DFT (r2SCAN) predicts that Mg on In's site next to Sn on In's site in zinc-blende InP (F-43m) (charge 0, atom: P with 1 Sn at 2.50 Å, 1 Mg at 2.55 Å and 2 In at 2.58 Å, 2.5 Å from the defect) has a ground-state q_Bader(P) of -1.02 e and a shift in the QTAIM atomic charge of P from its value in the defect-free crystal of -0.20 e.

DFT (r2SCAN) gives the complex formed by tellurium substituting for phosphorus and a gallium vacancy defect in 3C-GaP (charge state -2) a P Bader charge (mean of 3 atoms, 2.7 Å from defect centre) of -0.70 e, a Ga Bader charge (mean of 3 atoms, 3.2 Å from defect centre) of 0.73 e, a Ga Bader charge (mean of 6 atoms, 3.9 Å from defect centre) of 0.77 e and a Ga Bader charge (mean of 3 atoms, 4.6 Å from defect centre) of 0.78 e.